Simulation summary

* InAl$_{7}$N$_{8}$ [Cm, no. 8], Ga$_\text{Al}$ defect, ordered compound, not a random alloy, Wyckoff site 2a, 4 × N at d$_{avg}$ = 1.91 Å: DD-RSH-CAM only stable charge state 0.00 e
* zinc-blende GaP [F-43m], Al on Ga's site: DD-RSH-CAM only stable charge state 0.00 e
* zinc-blende InP [F-43m], Gd on In's site: r2SCAN+rVV10 with HSE06 band edges only stable charge state 0.00 e
* ZnInGaO$_{4}$ [R3m, no. 160], Sc$_\text{In}$ defect: r2SCAN with HSE06 band edges (remark: a further charge may be stable) only stable charge state 0.00 e
* wurtzite CdS [P63mc], Co on Cd's site: DD-RSH-CAM (remark: this method missed its lab check) only stable charge state 0.00 e
* Pb$_{2}$ZrTiO$_{6}$ [R3m, no. 160], Cl$_\text{O}$ defect, 9b site, 1 Ti and 1 Zr neighbors at an average distance of 2.05 Å: r2SCAN with HSE06 band edges (remark: a further charge may be stable; this method missed its lab check) only stable charge state 1 e
* zinc-blende GeSi [F-43m], interstitial Pt: r2SCAN with HSE06 band edges (remark: a lower state may be missing; a further charge may be stable) only stable charge state 0.00 e
* GaAl$_{7}$N$_{8}$ [Cm, no. 8], In$_\text{Ga}$ defect, ordered phase of the alloy: r2SCAN with HSE06 band edges only stable charge state 0.00 e
* AlSb [F-43m, no. 216], In$_\text{Al}$ defect: r2SCAN+rVV10 with HSE06 band edges only stable charge state 0.00 e
* trigonal Te, S$_\text{Te}$ defect: DD-RSH-CAM (remark: this method missed its lab check) only stable charge state 0.00 e
* diamond-cubic Ge [Fd-3m], interstitial O: DD-RSH-CAM (remark: a further charge may be stable; a lower state may be missing; this method missed its lab check) only stable charge state 0.00 e
* diamond cubic Si [Fd-3m], Ge on Si's site: DD-RSH-CAM only stable charge state 0.00 e